We ran hybrid DFT (HSE06) on a Si self-interstitial in zinc-blende Si0.5Ge0.5 (ordered alloy, total magnetic moment 1 μB for q = +1 and 0 μB for q = 0) (remark: one charge is never the lowest (negative U); one vibration describes it poorly; such barriers missed their lab check, and real ones can be far lower) and found that its Marcus-theory energy barrier to electron capture, initial charge +1 is 0.30 eV, its classical thermal barrier for hole capture from the 1D configuration-coordinate model, starting charge state 0 is 0.05 eV and its hole capture barrier from Marcus theory (initial charge state 0) is 0.04 eV.
We ran DFT (r2SCAN) on an In atom (bonded to 6 O; 3.73 Å from the defect) at an O vacancy (charge 0; the missing O was bonded to 4 In; nearest metals In at 1.8 Å, In at 2.2 Å, In at 2.3 Å, In at 2.5 Å and In at 3.7 Å) in amorphous In-Ga-Zn oxide (In:Ga:Zn = 5:1:3) (remark: not checked against measurements; a learned potential made the glass; with the core hole its sign may differ) and found that its In 1s binding energy shift in the initial-state approximation, relative to the In mean in the pristine film is 0.00 eV and its initial-state In 1s core-level binding energy shift relative to the same atom in the defect-free structure is -0.05 eV.
When the gas-phase reaction Al(CH3CH(CH2)CH3)2(dmap) → Al(CH3CH(CH2)CH3)2 + dmap (dmap: 1-dimethylamino-2-propoxide) is calculated with a collision-limit estimate on r2SCAN-D4//PBE0-D3(BJ) with Lindemann falloff (remark: not checked against measurements), the log k upper limit (base 10, k in s⁻¹) at 300 °C and 100 Pa N2 is -26.1.
When the second transition state in the aqueous cleavage of the Si-N bond of Si(OH)3-NH2 (a cluster model of silicon nitride) by HF with HCl (3 further explicit waters, etchant at 1 mol/L, its parts already together, associative path; at this point: Si-N breaks) is calculated with ωB97M-V/SMD//B3LYP-D4, the Si–N(leaving group) Wiberg bond index is 0.08, the charge of the central Si in Knizia's intrinsic atomic orbital scheme is 1.99 e and the IAO charge q(N) of the leaving atom is -0.87 e.